When an additional O atom in a-Pd₈₀Si₂₀ (averaged over cells, highest saddle of the easiest percolating path) is calculated with r2SCAN (remark: a learned potential made the glass), the O–host nearest-neighbor distance is 1.97 Å and the number of host atoms coordinating O is 5.

We ran r2SCAN on an additional O atom in a-Ni₅₅W₄₅ (in the deepest energy well of each simulation box, averaged over boxes) (remark: a most stable site has a host atom moved to another place, and a lower one may have been missed; a learned potential made the glass) and found that its O–host nearest-neighbor distance is 2.05 Å and its number of host atoms coordinating O is 5.

When an additional O atom in a-Ni₆₀Nb₄₀ (averaged over cells, highest saddle of the easiest percolating path) is calculated with r2SCAN (remark: a learned potential made the glass), the O–host nearest-neighbor distance is 1.94 Å and the number of host atoms coordinating O is 5.3.